Computed values

formula	space group	system	theory	remark	result	experiment
SrCaCo4N4	I422	-	vdW-DF3-opt1	-	volume per atom 14.1 Å³ per atom	-
MoRu2	P63/mmc	(0001) surface, 6.5 Å film	HSEsol	-	workfunction 4.38 eV	-
MgCd5La8Ge2	I4/mmm, tetragonal	-	GGA-PBEsol	-	theoretical E_gap 0.00 eV	-
RhAu3Cu4	C2/m, monoclinic	(100) surface, 6.0 Å film	HSE	-	theoretical E_gap 0.00 eV	-
Ni3Fe2Cu3	Cmmm, orthorhombic	-	WC	doubtful: it includes the strain energy of another functional's geometry	E_form 0.07 eV atom⁻¹	-
Sr2Au2PAs	P-6m2, hexagonal	(11-20) surface, 4.4 Å film	sX-LDA	-	theoretical smallest valence-to-conduction band gap at the same k-point 1.138 eV	-
ZrV5Ir2	P-4m2	-	MS1	-	theoretical E_gap 0.00 eV	-
SrMg2Rh2	P4/mbm	-	LDA	doubtful: it includes the strain energy of another functional's geometry	E_form -0.27 eV atom⁻¹	-
SrCu2O2	I41/amd, tetragonal	-	HSE	-	theoretical E_gap 3.26 eV	optical gap 3.3 eV (tetragonal, direct, approximate)
Y6IrO12	R-3, rhombohedral	neutral Va_O (next to 4 Y), 38-atom cell, from the pure elements	HSE	-	E_f 1.70 eV	-
Ca2Al3	Fdd2, orthorhombic	(100) surface, 12.7 Å film	r²SCAN	-	workfunction 3.09 eV	-
NbW6Mo5	Immm	(001) surface, 20.1 Å film	HSE	-	theoretical E_gap 0.00 eV	-
GaAl2P3	P31m	(10-10) surface, 17.3 Å film	optB88-vdW	-	theoretical E_gap 1.77 eV	-
In3Al2PAs4	Imm2, orthorhombic	(100) surface, 4.1 Å film	r2SCAN+D3(BJ)	-	conduction band minimum below the vacuum level 3.54 eV	-
HfTi2N3	P4/nmm, tetragonal	C_N (next to 6 Ti), 1 in 24	r²SCAN	-	DOS within ~0.4 eV of E_F 0.371 states/eV per atom	-
Sr2Ni3	P-3m1, trigonal	(10-10) surface, 3.5 Å film	WC	-	total magnetic moment per atom 0.27 μB/atom	-
LaYPS	R3m, rhombohedral	-	MS-B86bl	doubtful: it includes the strain energy of another functional's geometry	E_form -1.94 eV atom⁻¹	-
ZnO	-	Se_Zn, 1 in 18	r²SCAN	-	theoretical largest E_g near the Fermi energy 0.955 eV; theoretical electronic gap between occupied and empty levels 0.955 eV	undoped ZnO (adamantine, P63mc): band gap 3.3 eV (300 K)
Rh2In2Sn	-	film, in (10-10) orientation,, about 8 Å thick (on the ordered crystal's own axes)	optB88-vdW	-	workfunction 4.59 eV	-
Hg4SSe3	P3m1, trigonal	As_S, 1 in 4	LDA	doubtful: it includes the strain energy of another functional's geometry	energy of substitution 1.45 eV	-
Ag2AsSe3	Imm2, orthorhombic	-	r²SCAN	-	DOS within ~0.2 eV of E_F 0.431 states/eV per atom	-
Pd9Sn2Bi	P4/mmm, tetragonal	-	GGA-PBEsol	-	DOS within ~0.4 eV of E_F 0.349 states/eV per atom	-
VMoSn3Te10	Cm	-	BLYP	-	total magnetic moment per atom 0.07 μB/atom	-
Ta2Mo3CrC6	P3m1	neutral C interstitial, 48-atom cell, from the pure elements	GGA-PBEsol	-	E_f -0.06 eV	-